{"compound": "monoclinic gallia", "system": "calcium atom occupying a gallium lattice site adjacent to a zinc atom occupying a gallium lattice site (CaGa–ZnGa), charge -1, spin 1/2, on the Ga site with 4 O at a mean 1.84 Å and the Ga site with 6 O at a mean 2.00 Å, about C1 symmetry", "method": "HSE06", "N↑ − N↓ summed over all Ca atoms [electrons]": 0.00, "N↑ − N↓ summed over all Ga atoms [electrons]": -0.01, "N↑ − N↓ summed over all O atoms [electrons]": 1.01, "N↑ − N↓ summed over all Zn atoms [electrons]": 0.01}
{"compound": "monoclinic hafnium dioxide", "system": "calcium atom occupying a hafnium lattice site adjacent to a zirconium atom occupying a hafnium lattice site (CaHf–ZrHf), charge -1, spin 1/2, about C1 symmetry", "method": "r2SCAN on HSE06 geometries", "remark": "this charge is never the stable one", "N↑ − N↓ summed over all Ca atoms [electrons]": 0.01, "N↑ − N↓ summed over all Hf atoms [electrons]": -0.02, "N↑ − N↓ summed over all O atoms [electrons]": 1.01, "N↑ − N↓ summed over all Zr atoms [electrons]": 0.00}